Computed values

| compound | space group | case | theory | remark | theoretical band gap [eV] |
|---|---|---|---|---|---|
| BaAgSbSe3 | P21/m | (010) surface, 6.3 Å film | HSE06 | - | 1.3 |
| Pd2CuIn4 | R-3m | (10-11) surface, 3.6 Å film | HSE06 | - | 0.0 |
| monoclinic lutetium bismuth oxide (LuBiO4) | P2/c, monoclinic | (010) slab, 10.8 Å film | HSE06 | doubtful: the cells may differ in a second way, such as a distortion that only some of them made, so their differences needn't come from the stated change | 2.6 |
| CdO | - | (10-10) film, about 13 Å thick | PBEsol | - | 0.2 |
| Zr3NbPd2 intermetallic | - | (110)-cut slab, about 10 Å thick ({110} on the underlying cubic axes), with Cu for the outermost Pd | HSE06 | - | 0.0 |
| Pb3Sn2Se5 | R-3m | (11-20) surface, 4.3 Å film | PBEsol | - | 1.3 |
| orthorhombic CaScNi2Al4 intermetallic | Amm2, orthorhombic | (010) slab, 8.0 Å film | HISS | - | 0.0 |
| trigonal PdNiIn2Bi intermetallic | P3m1, trigonal | (11-20) slab, 8.9 Å film | HSE03 | - | 0.0 |